Simulation summary

MgBe2Zn2S5 [R3m, #160], R3m order with 10% unlike pairs | HSE | calculated VBM–CBM gap 3.7 eV